## HoAl2 (Fd-3m)
DFT (r2SCAN) results
EFG V_zz (Ho): 0.00 ×10²¹ V/m²
EFG V_zz (Al): 1.11 ×10²¹ V/m²
EFG asymmetry parameter η at the Al site: 0.00
magnitude of the Al quadrupole coupling constant: 3.94 MHz
maximum aluminum nuclear quadrupole resonance (NQR) frequency: 1.18 MHz

## Tl2BaMo2O8 (R-3m)
DFT (r2SCAN) results
EFG V_zz (Tl): -7.83 ×10²¹ V/m²
EFG asymmetry parameter η at the Tl site: 0.00
EFG V_zz (Ba): -20.3 ×10²¹ V/m²
EFG asymmetry parameter η at the Ba site: 0.00
magnitude of the Ba quadrupole coupling constant: 116 MHz
maximum barium nuclear quadrupole resonance (NQR) frequency: 58.1 MHz

## As1 Ba4 N1 (P2/m, #10)
r2SCAN+rVV10 results
EFG V_zz (As): 4.29 ×10²¹ V/m²
EFG asymmetry parameter η at the As site: 0.95
magnitude of the As quadrupole coupling constant: 32.2 MHz
maximum arsenic nuclear quadrupole resonance (NQR) frequency: 18.4 MHz
EFG V_zz (N): -0.81 ×10²¹ V/m²
EFG asymmetry parameter η at the N site: 0.65

## In2Ta2NbS6 (R32)
DFT (r2SCAN) results
EFG V_zz (In): -5.65 ×10²¹ V/m²
EFG asymmetry parameter η at the In site: 0.00
magnitude of the In quadrupole coupling constant: 105 MHz
maximum indium nuclear quadrupole resonance (NQR) frequency: 17.6 MHz
EFG V_zz (Ta): -7.36 ×10²¹ V/m²
EFG asymmetry parameter η at the Ta site: 0.00

## Co1 Ga4 (R-3m, #166)
DFT (r2SCAN) results
EFG V_zz (Co): 0.39 ×10²¹ V/m²
EFG asymmetry parameter η at the Co site: 0.00
magnitude of the Co quadrupole coupling constant: 3.95 MHz
maximum cobalt nuclear quadrupole resonance (NQR) frequency: 0.847 MHz

## Ca2 Ge1 In2 Sr1 (Cmcm, #63)
DFT (r2SCAN) results
EFG V_zz (Ge): -5.82 ×10²¹ V/m²
EFG asymmetry parameter η at the Ge site: 0.83
magnitude of the Ge quadrupole coupling constant: 27.6 MHz
maximum germanium nuclear quadrupole resonance (NQR) frequency: 4.33 MHz

## Br4 K1 Pd1 Tl1 (Pmmm, #47)
r2SCAN+rVV10 results
EFG V_zz (K): 0.35 ×10²¹ V/m²
EFG asymmetry parameter η at the K site: 0.77
magnitude of the K quadrupole coupling constant: 0.509 MHz
maximum potassium nuclear quadrupole resonance (NQR) frequency: 0.278 MHz
EFG V_zz (Tl): -2.89 ×10²¹ V/m²
EFG asymmetry parameter η at the Tl site: 0.89

## C15H13ClI2N2O3 (P-1)
r2SCAN+rVV10 results
EFG V_zz (Cl): 35.3 ×10²¹ V/m²
EFG asymmetry parameter η at the Cl site: 0.07
magnitude of the Cl quadrupole coupling constant: 69.7 MHz
maximum chlorine nuclear quadrupole resonance (NQR) frequency: 34.9 MHz

## YNiSi (P-6m2)
DFT (r2SCAN) results
EFG V_zz (Y): -3.39 ×10²¹ V/m²
EFG asymmetry parameter η at the Y site: 0.00
EFG V_zz (Ni): 1.96 ×10²¹ V/m²
EFG asymmetry parameter η at the Ni site: 0.00
magnitude of the Ni quadrupole coupling constant: 7.66 MHz
maximum nickel nuclear quadrupole resonance (NQR) frequency: 3.83 MHz

## K2WO4 (dipotassium tungstate) (C2/m, #12)
DFT (r2SCAN) results
EFG V_zz (W): -7.08 ×10²¹ V/m²
EFG asymmetry parameter η at the W site: 0.56

## MgP6N12H4 (Cmce)
DFT (r2SCAN) results
EFG V_zz (Mg): -0.63 ×10²¹ V/m²
EFG asymmetry parameter η at the Mg site: 0.48
magnitude of the Mg quadrupole coupling constant: 3.05 MHz
maximum magnesium nuclear quadrupole resonance (NQR) frequency: 0.879 MHz
EFG V_zz (H): 3.29 ×10²¹ V/m²
EFG asymmetry parameter η at the H site: 0.18

## Ca2Ni3CuAs4 (P-4m2)
DFT (r2SCAN) results
EFG V_zz (Ca): 0.63 ×10²¹ V/m²
EFG asymmetry parameter η at the Ca site: 0.44
magnitude of the Ca quadrupole coupling constant: 0.626 MHz
maximum calcium nuclear quadrupole resonance (NQR) frequency: 0.131 MHz
EFG V_zz (Cu): 0.30 ×10²¹ V/m²
EFG asymmetry parameter η at the Cu site: 0.00